[HSE06 on r2SCAN geometries] amorphous In-Ga-Zn oxide (In:Ga:Zn = 1:4:1), Ga atom (bonded to 4 O; 2.97 Å from the defect) at interstitial H (charge +1; as a hydroxyl; nearest metals Ga at 2.4 Å, Ga at 2.4 Å, Ga at 2.8 Å, Zn at 2.9 Å and Ga at 3.0 Å) (remark: such values missed their lab check; a learned potential made the glass): C_Q(⁷¹Ga) = 12.2 MHz
[LAK on r2SCAN geometries] amorphous oxide of In and Ga in the atomic ratio 1:5, Ga atom (bonded to 4 O; 4.00 Å from the defect) at an O vacancy (charge +2; the missing O was bonded to 3 Ga; nearest metals Ga at 1.4 Å, Ga at 2.2 Å, Ga at 2.4 Å, Ga at 3.4 Å and Ga at 3.5 Å) (remark: such values missed their lab check; a learned potential made the glass; the structure isn't a minimum in HSE06; includes a lasting rearrangement of the glass): C_Q(⁷¹Ga) = 28.7 MHz
[LAK on r2SCAN geometries] amorphous oxide of Ga and Zn in the atomic ratio 5:1, Ga atom (bonded to 4 O; 3.91 Å from the defect) at interstitial H (charge +1; as a hydroxyl; nearest metals Ga at 2.3 Å, Ga at 2.4 Å, Ga at 2.6 Å, Zn at 2.6 Å and Ga at 3.1 Å) (remark: such values missed their lab check; a learned potential made the glass): C_Q(⁷¹Ga) = -18.2 MHz
[r²SCAN] amorphous oxide of Ga and Zn in the atomic ratio 2:1, Ga atom (bonded to 4 O; 3.96 Å from the defect) at an O vacancy holding one H (charge +1; as H on metal; the missing O was bonded to 2 Ga and 1 Zn; nearest metals Ga at 2.1 Å, Zn at 2.4 Å, Ga at 2.5 Å, Ga at 2.6 Å and Zn at 3.2 Å) (remark: such values missed their lab check; a learned potential made the glass): C_Q(⁷¹Ga) = 9.2 MHz, EFG asymmetry parameter η = 0.55
[HSE06 on r2SCAN geometries] amorphous oxide of In and Ga in the atomic ratio 1:2, Ga atom (bonded to 4 O at 1.81 to 1.93 Å), defect-free, melt-quenched sample 8 (remark: such values missed their lab check; a learned potential made the glass): C_Q(⁷¹Ga) = -27.7 MHz
[r²SCAN] amorphous oxide of Ga and Zn in the atomic ratio 1:1, Ga atom (bonded to 4 O at 1.78 to 1.89 Å) (the higher in coupling of 2 such), defect-free, melt-quenched sample 4 (remark: such values missed their lab check; a learned potential made the glass; the sign means little, as η is near 1): C_Q(⁷¹Ga) = 18.0 MHz, EFG asymmetry parameter η = 0.93